AuSn2 (Pbca), r2SCAN structure, axes a < b < c by LAK + Boltzmann transport with a constant mean free path (remark: the same calculation in r2SCAN missed its lab check; the mean Hall coefficient's sign depends on the scattering that is assumed) -> ordinary low-field Hall coefficient RH for B ∥ a at 295 K (negative for electrons) 10.6 ×10⁻¹⁰ m³/C, ordinary Hall effect (OHE) coefficient in a weak b-axis magnetic field at 295 K (negative for electrons) 7.98 ×10⁻¹⁰ m³/C, ordinary Hall resistivity per unit field ρH/B at 295 K for weak B along c (negative for electron-like conduction) -10.7 ×10⁻¹⁰ m³/C, ordinary RH at 295 K (low-field limit, directional average, negative if electron-like) 2.64 ×10⁻¹⁰ m³/C
magnesia (Fm-3m), complex of substitutional boron on the magnesium site and an interstitial hydrogen atom (B_Mg–H_i), charge 0, C3v symmetry, local vibrational mode: the 2nd highest of 4, a bend or wag of H across its bond to B, 2-fold degenerate by HSE06 at r2SCAN's lattice -> wave number within the harmonic approximation 1219 cm-1
SiO2/Si(110) interface, interstitial H (charge +1; 1.3 Å into the amorphous SiO2 from the interface; nearest its centre are H at 0.0 Å, O at 1.0 Å and O at 1.9 Å) in a stack by PBEsol on HSE06 geometries (remark: atoms' shifts narrowly missed their lab check; one small model of the interface) -> initial-state O 1s XPS shift produced by the defect at a single atomic site 3.5 Å from its center 0.44 eV, initial-state O 1s core-electron binding energy shift (ΔCEBE) induced by the defect on one atom lying 3.6 Å from its centre, the lower in value of 2 classes at that radius 0.40 eV, initial-state O 1s core-electron binding energy shift (ΔCEBE) induced by the defect on one atom lying 3.6 Å from its centre, the higher in value of 2 classes at that radius 0.48 eV, initial-state Si 2p XPS shift produced by the defect at a single atomic site 3.8 Å from its center 0.36 eV
amorphous SiO2 with 4.1 OH per 100 Å² of surface, bis(ethylcyclopentadienyl)ruthenium adsorbed on a full inhibitor layer of pivalic acid (bound by tBuCOOH + OH* → C5H9O2* + H2O; 2.8 per nm²), 1.45 nm² slab cell, gas phase at 10 Pa by transition-state theory on r2SCAN+rVV10 (remark: not checked against measurements; one patch of a glass that a learned potential made; the slab has a lower form; with estimated vibrations) -> lg θeq for molecular adsorption at 250 °C, with no reactions considered -8.8
amorphous Si2N2O surface with 1.7 NH2/nm², 3.4 OH/nm² and 3.4 NH/nm², etch step (*NH)2(*O)Si(OH) + HF(g) + NH3(g) → (*NH)2(*O)SiF + H2O(g) + NH3(g) (HF replacing OH, with NH3 as the proton's relay), 1.18 nm² slab cell, reaction at the Si with starting bonds of 1.62 and 1.66 Å to O and 1.70 and 1.73 Å to N, of which the 1.62 Å one is cleaved by r2SCAN+rVV10 (remark: its edge-sharing tetrahedra may be unusually reactive; one patch of a glass that a learned potential made; one site of one small amorphous model; the surface is metastable, as it has a lower form) -> highest occupied energy level of the slab relative to vacuum after the reaction step and removal of any gaseous product -5.53 eV, lowest unoccupied energy level of the slab relative to vacuum after the reaction step and removal of any gaseous product -1.09 eV, dipole moment change Δμz per cell (z pointing out of the surface, after minus before the step, any volatile product removed) 0.03 e Å
reaction SiH4* → SiH3* + H* on Ni-terminated δ-Ni2Si(100) (axes b < a < c) precovered with 1.9 (EtCp) per nm², lateral cell area: 1.57 nm² by harmonic transition-state theory on rev-vdW-DF2 (remark: this method missed its lab check on clean surfaces' barriers; it may split as it lands) -> lg(k_fwd/s⁻¹) at 200 °C 11.4, lg(k_fwd/s⁻¹) at 300 °C 11.8, lg(k_fwd/s⁻¹) at 400 °C 12.1
reaction Ru(PhEt)(chd)* → Ru(chd)* + PhEt* on Ru(0001) precovered with 1.3 PhEt per nm², 1.59 nm² cell, PhEt: ethylbenzene, chd: 1,3-cyclohexadiene by harmonic transition-state theory on rev-vdW-DF2 (remark: this method missed its lab check on clean surfaces' barriers; any barrier to entering the layer is left out; the saddle is mainly another motion than the bond's breaking; may be too fast, as any rise to the separated fragments isn't counted) -> log10 of the reactive uptake coefficient at 300 °C, excluding site blocking by the layer -2.2
an isolated pair of neutral Na and Ni atoms, lowest electronic state found, spin-unrestricted by scalar-relativistic r2SCAN -> ⟨S^2⟩ at 1.6 Å separation 0.76, ⟨S^2⟩ at 1.8 Å separation 0.76, ⟨S^2⟩ at 2 Å separation 0.76, ⟨S^2⟩ at 2.2 Å separation 0.77